DFT results

Interstitial W at the Lomer edge dislocation in Si [Fd$\bar{3}$m] (Burgers vector 1/2⟨110⟩, line along ⟨110⟩, glide plane (001), core structure: 5/7 ring, one defect per 15.4 Å of line) was studied in DFT-r2SCAN (remark: this method missed its lab check; the crystal between the cell's cores is strongly sheared), where its E$_{b}$ to the dislocation (E$_{b}$ > 0 attractive), E$_{F}$ − E$_{VBM}$ = 0.21 eV equals 1.06 eV and its E$_{b}$ to the dislocation (E$_{b}$ > 0 attractive), E$_{F}$ − E$_{VBM}$ = 0.54 eV equals 1.06 eV.